Simulation summary

crystal	system	method	remark	result
Si(001)-(2×1) with SB steps lacking rebonded edge atoms and H passivation away from the reaction site	reaction SiHCl3(g) → SiHCl2* + Cl* (dissociative adsorption) at two neighbouring atoms of a step's edge (bare Si and bare Si), 4.73 nm² supercell	transition-state theory on r2SCAN+rVV10	this method missed its lab check on barriers; a higher saddle may lie on the way; a spin crossing wasn't calculated	log10 of the rate of crossing the barrier in s⁻¹ (from the gas at 1 Torr, per free site, 400 °C) -1.4; log10 of the rate of crossing the barrier in s⁻¹ (from the gas at 1 Torr, per free site, 600 °C) -0.7; log10 of the rate of crossing the barrier in s⁻¹ (from the gas at 1 Torr, per free site, 800 °C) -0.3; log10 of the rate of crossing the barrier in s⁻¹ (from the gas at 1 Torr, per free site, 1000 °C) 0.0; log10 of the rate constant of crossing the barrier in s⁻¹ (from the adsorbed state, 400 °C) 7.1; log10 of the rate constant of crossing the barrier in s⁻¹ (from the adsorbed state, 600 °C) 8.2
amorphous SiO2 with a surface OH density of 4.1 nm⁻²	etch step (*O)3SiF + ClF3(g) → (*O)2SiF2 + *OClF2 (ClF3 breaking the Si-O back bond), site: Si, initial bonds: F 1.59 Å, O 1.60 Å, O 1.61 Å, O 1.63 Å, bond broken: 1.63 Å, cell area: 1.45 nm²	transition-state theory on HSE06-D3(BJ)//r2SCAN+rVV10	r2SCAN+rVV10 missed its lab check on barriers; a lower path may exist; one patch of a glass that a learned potential made; one site of one small amorphous model; the reference surface relaxed to a lower form; the surface is metastable, as it has a lower form	log10 of the rate of crossing the barrier in s⁻¹ (from the gas at 1 Torr, per free site, 25 °C) -7.7; log10 of the rate of crossing the barrier in s⁻¹ (from the gas at 1 Torr, per free site, 250 °C) -4.2; log10 of the rate of crossing the barrier in s⁻¹ (from the gas at 1 Torr, per free site, 600 °C) -2.1; log10 of the rate constant of crossing the barrier in s⁻¹ (from the adsorbed state, 25 °C) -4.6; log10 of the rate constant of crossing the barrier in s⁻¹ (from the adsorbed state, 250 °C) 2.6; log10 of the rate constant of crossing the barrier in s⁻¹ (from the adsorbed state, 600 °C) 6.4
Si0.5Ge0.5(100)-(2×1), with one H on each dimer atom	etch step (*Ge)2(*SiH)GeH + HCl(g) → (*Ge)2GeHCl + *SiH2 (HCl breaking the Ge-Si dimer bond), 1.22 nm² cell	transition-state theory on HSE06-D3(BJ)//r2SCAN+rVV10	r2SCAN+rVV10 missed its lab check on barriers; one random arrangement of the alloy	log10 of the rate of crossing the barrier in s⁻¹ (from the gas at 1 Torr, per free site, 25 °C) -17.3; log10 of the rate of crossing the barrier in s⁻¹ (from the gas at 1 Torr, per free site, 250 °C) -8.5; log10 of the rate of crossing the barrier in s⁻¹ (from the gas at 1 Torr, per free site, 600 °C) -3.7; log10 of the rate constant of crossing the barrier in s⁻¹ (from the adsorbed state, 25 °C) -11.8; log10 of the rate constant of crossing the barrier in s⁻¹ (from the adsorbed state, 250 °C) -2.0